Simulation summary

BaGa₂O₄ in No. 62 / evGW0@r²SCAN / calculated band gap Eg: 4.1 eV
HfSiTe in No. 129 / DFT-HSE06 / calculated band gap Eg: 0.0 eV
CuZnGaSe₃ in No. 9 / DFT-r2SCAN / harmonic mean of the directional hole effective masses: 0.261 mₑ / total energy minus that of the Cm configuration in which 71% of pairs are unlike: -1.410 meV/atom
In₄HgTe₃ in No. 13 / PET-OMat-S (machine-learned potential) / average volume per atom: 31 A^3/atom
Ba₂MnSO₆ in No. 123 / PBEsol+DMFT (remark: not the ground state) / largest persistent d-electron local moment in the paramagnet: 3.997 μ_B / maximum short-time (τ = 0) d-shell moment: 4.102 μ_B
BaRhCoSn₂ in No. 129 / SevenNet-l3i5 (machine-learned potential) / compression modulus: 80 GPa
thortveitite-type Mn₂As₂O₇, spin-restricted / optPBE-vdW (remark: doubtful: it includes the strain energy of another functional's geometry) / energy relative to the FM-initialized state: 634.8 meV per Mn atom
In₃GaTeSe₃ in No. 160, -2.4% axial strain in the [11-20] direction / PET-OMat-S+D3(BJ) (machine-learned potential) / average volume per atom: 29 A^3/atom
C₈H₉NO in No. 2 / HSE06+D3 / calculated band gap Eg: 4.6 eV
BaHfN2O8 in P-3 / DFT-r2SCAN / harmonic mean of the directional hole effective masses: 1.803 mₑ
BaYMn₄P₄ in No. 123 / DFT-r2SCAN (remark: doubtful) / stiffness matrix element C44: 68.14 GPa / μ_orb of the most magnetic element: 0.022 μ_B / Poisson's ratio νH in the Hill approximation: 0.230 / aggregate compressional wave velocity VP: 5.810 km s⁻¹ / polycrystalline shear wave velocity: 3.441 km s⁻¹ / Debye temperature ΘD from the average sound velocity: 444.2 K
GeS₃ in No. 11, at a pressure of 1.5 GPa / r²SCAN+rVV10 / average volume per atom: 20 A^3/atom